aqueous cleavage of the B-O bond of [B(OH)F2-OSiH3]⁻ (a cluster model of borosilicate glass) by F⁻, 3 further explicit waters, etchant at 1 mol/L, dissociative path
functional: ωB97M-V/SMD//B3LYP-D4
remark: this method missed its lab check; no saddle was found, so a constrained structure stands in for it; in ωB97M-V/SMD it lies below a neighboring minimum, so is no barrier from that side; continuum solvation is poor at so high a charge
Gibbs energy of the first transition state relative to the separated reactants (B-O breaks, 25 °C): 124.8 kJ/mol
Gibbs energy of the second transition state relative to the separated reactants (B-F forms, 25 °C): 124.6 kJ/mol